First-principles data

Compound  Space group  Theory  Calculated electronic band gap [eV]
orthorhombic BeBrCl  Pbam  r2SCAN+rVV10  6.07